First-principles data

HSE06 predicts that N2NaSb [Pna2_1, #33] has a computed bandgap energy of 2.7 eV.

r²SCAN+rVV10 predicts that CdCl2FH3O [P-3m1, #164] has a total magnetic moment per atom of 0.0 Bohr magnetons per atom.

r2SCAN predicts that Au2MoO4 [P4/nbm] has a total magnetic moment per atom of 0.0 Bohr magnetons per atom.

HSE06 predicts that CuGeSc [P-62m, #189] has a total magnetic moment per atom of 0.0 Bohr magnetons per atom.

HSE06 predicts that La4Ni3O12 [C2/m, #12] has a computed bandgap energy of 1.9 eV.

r2SCAN predicts that Ni3CdB2 [C2/m] has a shear modulus G of 71 GPa and a modulus of elasticity of 188 GPa.

r2SCAN gives La6Li2O26Si6Y2 [P-1, #2] a bulk modulus K of 99 GPa.

HSE06 predicts that LaO9Ta2V [Pna2_1, #33] has a computed bandgap energy of 3.4 eV.